Calculated properties

Within PBEsol on HSE06 geometries, a B substitutional on Si next to a H interstitial in 4H-silicon carbide (4H polytype, charge -1, spin 1/2, on the hexagonal site of Si, about C3v symmetry) is found to have a total spin population on the B atoms of 0.26 electrons, a total spin population on the C atoms of 0.28 electrons, a total spin population on the H atoms of 0.03 electrons and a total spin population on the Si atoms of 0.43 electrons.
Within DD-PBE0 on HSE06 geometries, a vacant B site in h-boron nitride (at the measured lattice, charge -1, spin 1, about D3h symmetry) is found to have a total spin population on the B atoms of 0.03 electrons and a total spin population on the N atoms of 1.97 electrons.